Sr₃Sc₂Bi₄ (C2/m, No. 12) | r2SCAN+rVV10 | modulus of rigidity (G) 14.6 GPa | Young's modulus E 37.4 GPa | Poisson's ratio ν 0.28 | crystal density 6.25 g/cm³ | bulk modulus under hydrostatic loading 27.5 GPa | universal anisotropic index 0.57